Computed values

Q: What does HSE06-D3//r2SCAN+rVV10 give for SiF<sub>4</sub> on the clean rutile TiO<sub>2</sub>(110) surface (coverage 0.87 per nm², reacted: split into SiF3 (on O and Ti) and F (on Ti), 1 Si-F bond opened) (remark: not checked against measurements; depends on the slab's thickness; other products may be lower)?
A: The reaction energy for chemisorption from the gas, with reaction at the surface (negative = exothermic) is -1.64 eV.

Q: What does harmonic transition-state theory on rev-vdW-DF2 give for RuF<sub>2</sub>(a) → RuF(a) + F(a) on the (110) face of CsCl-prototype RuSi terminated by both Ru and Si (remark: this method missed its lab check on barriers)?
A: The log10 of the forward rate constant in s⁻¹ at 200 °C is 9.6, the log10 of the forward rate constant in s⁻¹ at 300 °C is 10.3, the log10 of the forward rate constant in s⁻¹ at 400 °C is 10.7 and the log10 of the reverse rate coefficient in s⁻¹ per surface site at 300 °C, for unit coverages of the reacting species is 2.7.